| formula | system | method | remark | N 1s binding energy shift relative to N bonded to 3 H in gas-phase NH$_3$ [eV] |
|---|---|---|---|---|
| α-cristobalite SiO2(101) with 4.9 single silanols per nm² | N atom (in C8H17FeN2; bonded to 2 C and Fe; accepting an H bond from O; one of 2 alike) of the adsorbed product of the step O-H* + Fe(iPr-amd)2 → O-Fe(iPr-amd)* + HiPr-amd (iPr-amd = N,N'-diisopropylacetamidinato), coverage 0.61 per nm² | HSE06 ΔSCF on r²SCAN+rVV10 geometries | not checked against measurements; the product may have lower forms; less sure, as electrons probably drifted into a level that the hole pulls down | -2.35 |